Q: What does optPBE-vdW give for substitutional niobium on the titanium site (NbTi) in TiSe2 (No. 12) (substitution level 1/12) (remark: doubtful: it includes the strain energy of another functional's geometry)?
A: The substitution energy E_sub is 1.00 eV.

Q: What does r2SCAN meta-GGA give for substitutional arsenic on the rhodium site (AsRh) in CrRh3 (No. 221) (substitution level 1/24) (remark: doubtful: a reported test of magnetic order or of stability may not show what is said of it)?
A: The net μ_spin per cell is 13.73 μ_B.